First-principles data

AgLiCdSiSeS3 (space group P1, No. 1) by HSE06 => formation enthalpy -0.79 eV per atom
IrPTe (space group Pbca, No. 61), (001) facet, d_slab = 12.2 Å by HSE06 => surface energy γ 0.80 J/m²